DFT results

- monoclinic PdSeO$_4$(110) surface [C2/c, no. 15]: band alignment (HSE06, as a correction to r2SCAN+rVV10) barrier height min(Φ$_e$, Φ$_h$) from CdTe at the HSE06 level -0.50 eV, VBO for holes coming from CdTe (HSE06, most stable face) 2.08 eV, HSE06 CBO vs. CdTe at the lowest-energy facet -0.50 eV
- Bi2O2Se [I4/mmm], (001) surface: band alignment (HSE06, as a correction to r2SCAN+rVV10) (remark: about 0.6 eV less on a face of like energy) barrier height min(Φ$_e$, Φ$_h$) from CdTe at the HSE06 level -0.56 eV
- InAlO3 [P63/mmc], (10-10) surface: band alignment (HSE06, as a correction to r2SCAN+rVV10) barrier height min(Φ$_e$, Φ$_h$) from CdTe at the HSE06 level 1.22 eV, VBO for holes coming from CdTe (HSE06, most stable face) 1.22 eV, HSE06 CBO vs. CdTe at the lowest-energy facet 1.32 eV
- hexagonal InGaS$_3$(10$\bar{1}$0) surface [P6$_1$, no. 169]: band alignment (HSE06, as a correction to r2SCAN+rVV10) (remark: about 0.3 eV less on a face of like energy) barrier height min(Φ$_e$, Φ$_h$) from CdTe at the HSE06 level 0.66 eV, HSE06 CBO vs. CdTe at the lowest-energy facet 0.66 eV
- chalcopyrite CuGaSe$_2$(110) surface: band alignment (HSE06, as a correction to r2SCAN+rVV10) barrier height min(Φ$_e$, Φ$_h$) from CdTe at the HSE06 level -0.11 eV, VBO for holes coming from CdTe (HSE06, most stable face) -0.11 eV, HSE06 CBO vs. CdTe at the lowest-energy facet -0.07 eV
- rhombohedral ZnMnO$_3$(0001) surface [R$\bar{3}$, no. 148]: band alignment (HSE06, as a correction to r2SCAN+rVV10) barrier height min(Φ$_e$, Φ$_h$) from CdTe at the HSE06 level 0.36 eV, VBO for holes coming from CdTe (HSE06, most stable face) 1.45 eV, HSE06 CBO vs. CdTe at the lowest-energy facet 0.36 eV
- orthorhombic Rb$_2$TiP$_2$(010) surface [Ibam, no. 72]: band alignment (HSE06, as a correction to r2SCAN+rVV10) barrier height min(Φ$_e$, Φ$_h$) from CdTe at the HSE06 level -3.41 eV, VBO for holes coming from CdTe (HSE06, most stable face) -3.41 eV, HSE06 CBO vs. CdTe at the lowest-energy facet 2.91 eV
- Mg3TeO6 [R-3], (11-20) surface: band alignment (HSE06, as a correction to r2SCAN+rVV10) (remark: about 0.6 eV more on a face of like energy) barrier height min(Φ$_e$, Φ$_h$) from CdTe at the HSE06 level 1.15 eV, VBO for holes coming from CdTe (HSE06, most stable face) 1.15 eV